DFT results

HSE06 hybrid DFT predicts that the N–Y complex (N_O–Y_Ti) in anatase TiO2 (remark: N_O–Y_Ti(+4) has rearranged away from the named sites; N_O–Y_Ti(+4) may not be converged; the host may rearrange around N_O–Y_Ti(+4)) has a defect magnetic moment μ in the q = +4 state of 0 μ_B.
HSE06 hybrid DFT gives La on Hf's site next to Ti on Hf's site in HfZrO4 (Pc) (an ordered alloy) (remark: the host may rearrange around La_Hf–Ti_Hf(+1)) a defect magnetic moment μ in the q = +1 state of 2 μ_B.
HSE06 hybrid DFT gives the Ge–La complex (Ge_Al–La_Al) in corundum (Al2O3) a defect magnetic moment μ in the q = +3 state of 2 μ_B, a defect magnetic moment μ in the q = +2 state of 1 μ_B, a defect magnetic moment μ in the q = +1 state of 0 μ_B and a defect magnetic moment μ in the q = -1 state of 0 μ_B.
HSE06 hybrid DFT gives Al on Ga's site next to a vacancy of Ga in beta-Ga2O3 (C2/m) (remark: Al_Ga–v_Ga(+1) can rearrange into a lower defect; Al_Ga–v_Ga can rearrange into a lower defect; another spin is within 0.1 eV) a defect magnetic moment μ in the q = +1 state of 2 μ_B.
HSE06 hybrid DFT predicts that P on Ge's site next to P on Ge's site in diamond-cubic Ge (Fd-3m) has a defect magnetic moment μ in the q = +2 state of 0 μ_B, a defect magnetic moment μ in the q = +1 state of 1 μ_B and a defect magnetic moment μ in the q = 0 state of 0 μ_B.
HSE06 hybrid DFT gives the C–W complex (C_O–W_Hf) in baddeleyite-type HfO2 (remark: the host may rearrange around C_O–W_Hf(+8); C_O–W_Hf(+8) may not be converged; C_O–W_Hf can rearrange into a lower defect) a defect magnetic moment μ in the q = +8 state of 0 μ_B.
HSE06 hybrid DFT predicts that the As–N complex (As_Si–N_i) in Si has a defect magnetic moment μ in the q = +2 state of 0 μ_B and a defect magnetic moment μ in the q = 0 state of 0 μ_B.
HSE06 hybrid DFT predicts that the P–P complex (P_Si–P_Si) in β-SiC has a defect magnetic moment μ in the q = +2 state of 0 μ_B.
HSE06 hybrid DFT gives the B–B complex (B_Al–B_Al) in AlN (aluminum nitride) a defect magnetic moment μ in the q = +1 state of 1 μ_B and a defect magnetic moment μ in the q = 0 state of 0 μ_B.
HSE06 hybrid DFT predicts that the Hf–Na complex (Hf_Si–Na_i) in α-quartz SiO2 (P3_221, trigonal) has a defect magnetic moment μ in the q = +1 state of 0 μ_B.
HSE06 hybrid DFT predicts that the La–Ti complex (La_Zr–Ti_Zr) in monoclinic ZrO2 (P2_1/c, monoclinic) has a defect magnetic moment μ in the q = 0 state of 1 μ_B, a defect magnetic moment μ in the q = -1 state of 0 μ_B and a defect magnetic moment μ in the q = -2 state of 1 μ_B.
HSE06 hybrid DFT predicts that a vacancy of Ge next to a vacancy of O in rutile GeO2 (P42/mnm) (remark: the host may rearrange around v_Ge–v_O(+1); v_Ge–v_O can rearrange into a lower defect) has a defect magnetic moment μ in the q = +1 state of 1 μ_B.
HSE06 hybrid DFT predicts that a Ti-for-Mg substitution in MgO (magnesium oxide) has a defect magnetic moment μ in the q = +2 state of 0 μ_B, a defect magnetic moment μ in the q = +1 state of 1 μ_B and a defect magnetic moment μ in the q = 0 state of 2 μ_B.
HSE06 hybrid DFT gives the Na–H complex (Na_Cu–H_i) in cubic Cu2O (copper oxide) (Pn-3m, cubic) a defect magnetic moment μ in the q = +1 state of 0 μ_B and a defect magnetic moment μ in the q = 0 state of 1 μ_B.
HSE06 hybrid DFT gives a N monovacancy in β-Si3N4 a defect magnetic moment μ in the q = +3 state of 0 μ_B, a defect magnetic moment μ in the q = +1 state of 0 μ_B, a defect magnetic moment μ in the q = 0 state of 1 μ_B, a defect magnetic moment μ in the q = -1 state of 0 μ_B, a defect magnetic moment μ in the q = -2 state of 1 μ_B and a defect magnetic moment μ in the q = -3 state of 0 μ_B.
HSE06 hybrid DFT gives O on As's site in zinc-blende GaAs (F-43m) (remark: the host may rearrange around O_As(-1)) a defect magnetic moment μ in the q = -1 state of 0 μ_B.